Computed values

Q: What does PBEsol give for Fe3DyB2 (P6/mmm, no. 191) (remark: doubtful)?
A: The density of states within about 0.2 eV of the Fermi level is 1.434 states/eV per atom.

Task: estimate the PBEsol result for SrGa2P2 (P63/mmc).
Answer: elastic constant C44 46.65 GPa, Poisson's ratio (Hill average) 0.215, longitudinal speed of sound in a polycrystal 5.402 km/s, transverse speed of sound in a polycrystal 3.255 km/s and elastic Debye temperature 383.0 K

Task: estimate the optB88-vdW result for Cl (I4/mmm, no. 139).
Answer: density of states within about 0.2 eV of the Fermi level 0.461 states/eV per atom and mean Fermi velocity 10.99 10⁵ m/s

Task: estimate the PET-OMat-S (machine-learned potential) result for SrBiFeNbO6 (R3) (remark: without LO-TO splitting).
Answer: top optical phonon 718 cm-1